According to rev-vdW-DF2, orthorhombic GaAlSe3 (No. 36) (remark: doubtful) has an effective mass of electrons of 0.13 m_e.
At the HISS level, monoclinic Rb2Ge3Te5 (No. 12) (remark: doubtful) shows an effective mass of electrons of 0.26 m_e.
At the r2SCAN level, Hf4Pt4InGaSb2 (I-4) shows an effective mass of electrons of 0.78 m_e.
At the TPSS level, trigonal Cd7HgS6Se2 (No. 156) shows an effective mass of electrons of 0.09 m_e.
According to PBEsol, rhombohedral ScCsSe2 (No. 166) has an effective mass of electrons of 0.50 m_e.
At the mBEEF level, ilmenite LiNbO3 (uniaxial strain ∥ [1-100]: +2.25%) (remark: doubtful) shows an effective mass of electrons of 2.28 m_e.
At the rev-vdW-DF2 level, orthorhombic ScInTe3 (No. 36) shows an effective mass of electrons of 0.43 m_e.
At the r2SCAN level, tetragonal KRb3Li4Te4 (No. 107) (-1% (001) biaxial strain) shows an effective mass of electrons of 0.26 m_e.
According to PBEsol, Cu2MnHfS4 (I-42m) (+1% biaxial strain in the (010) plane) has an effective mass of electrons of 0.94 m_e.
At the HSE06 level, tetragonal CuAl3As2Se2 (No. 115) shows an effective mass of electrons of 0.40 m_e.
According to r2SCAN, orthorhombic Ca2Ti2S3O3 (No. 42) (remark: doubtful) has an effective mass of electrons of 0.61 m_e.
According to r2SCAN, orthorhombic Mg2PdO4 (No. 65) (remark: doubtful) has an effective mass of electrons of 0.74 m_e.
According to revTPSS, rhombohedral BaSnScNbO6 (No. 160) has an effective mass of electrons of 0.93 m_e.
According to PBEsol, rhombohedral Pb5SSe3Te (No. 160) (remark: doubtful: the gap is so narrow that the bands may be inverted) has an effective mass of electrons of 0.11 m_e.
At the M11-L level, tetragonal K2ZnCdAs2 (No. 115) shows an effective mass of electrons of 0.16 m_e.
According to LDA, pyrite-type GeN2 (uniaxial strain ∥ [111]: -1%) (remark: doubtful) has an effective mass of electrons of 0.53 m_e.
At the r2SCAN level, monoclinic SrV3O8 (No. 11) (remark: doubtful) shows an effective mass of electrons of 2.77 m_e.
At the PBEsol level, orthorhombic Ba2HfOS3 (No. 71) shows an effective mass of electrons of 0.56 m_e.
According to r2SCAN, triclinic LiCd2GaSe3S (No. 1) has an effective mass of electrons of 0.19 m_e.
According to rev-vdW-DF2, V2O5 (P-1) (remark: doubtful) has an effective mass of electrons of 2.60 m_e.
At the MS2 level, Be2CuAlTe4 (I-42m) shows an effective mass of electrons of 0.39 m_e.
According to r2SCAN, Pb2GeO4 (Pnma) (remark: doubtful) has an effective mass of electrons of 0.52 m_e.
At the vdW-DF3-opt2 level, C6H10N4O (P-1) shows an effective mass of electrons of 2.63 m_e.
At the PBEsol level, rhombohedral BaAl2GeO6 (No. 148) shows an effective mass of electrons of 0.48 m_e.
According to PBEsol, monoclinic Be2Pb5S5Se2 (No. 8) has an effective mass of electrons of 0.53 m_e.
At the TASK level, 2H-SnS2 (No. 164) ([1-100], [11-20] shear strain component = +2.4%) shows an effective mass of electrons of 0.50 m_e.
At the r2SCAN level, monoclinic As3AuO6 (No. 12) (external pressure of 2 GPa) shows an effective mass of electrons of 0.89 m_e.
According to WC, Sr2BiSbO4BrCl (Pm) has an effective mass of electrons of 0.88 m_e.
At the r2SCAN level, zinc-blende GaN (uniaxial strain ∥ [110]: +0.8%) shows an effective mass of electrons of 0.17 m_e. Experimentally, unstrained GaN (zincblende, F-43m) has an electron mass of 0.15 m_e.
At the r2SCAN level, orthorhombic C8H4Cr2S8P2 (No. 64) (remark: doubtful) shows an effective mass of electrons of 3.74 m_e.
At the HSE06 level, pyrochlore Ca2Ta2O7 (uniaxial strain ∥ [111]: +1.6%) shows an effective mass of electrons of 0.70 m_e.
According to r2SCAN, AgGaO2 (Pna21) (-0.5% biaxial strain in the (100) plane) has an effective mass of electrons of 0.24 m_e.